Computed values

According to transition-state theory on r2SCAN+rVV10 (no better than guessing on published processes), the initial uptake of tricarbonyl(1,3-cyclohexadiene)ruthenium after the inhibitor (dimethylamino)trimethylsilane (100 Pa; a layer with a one-molecule gap in each cell wherever it stays) on TiN(100) (bare) versus OH-terminated a-SiO2 at 4.1 per nm² (precursor at 10 Pa) (remark: this method missed its lab check on sticking probabilities; first steps on ideal surfaces, not a film's selectivity; one patch of a glass that a learned potential made; the limits are for a further step that takes 1 s or no time; the slab has a lower form; this approach missed its lab check on selectivity; uptake on SiO2 is rough; uptake on TiN(100) may be too high) has a lower limit of log10 of the uptake rate on TiN(100) over that on SiO2 at 150 °C of 16.8, a lower limit of log10 of the uptake rate on TiN(100) over that on SiO2 at 250 °C of 13.3, an upper estimate of the log10 relative uptake rate, TiN (100) versus SiO2, at 150 °C of 19.4 and an upper estimate of the log10 relative uptake rate, TiN (100) versus SiO2, at 250 °C of 19.6.